{"formula": "Hf-Ti compound HfTi", "sg": "Cm, #8", "xc": "PBEsol", "volume [Å³ per atom]": 19}
{"formula": "SrSbSe2F", "sg": "P4/nmm, #129", "case": "biaxial ε∥ = +1.2%, (001) plane", "xc": "r2SCAN+D3(BJ)", "volume [Å³ per atom]": 24}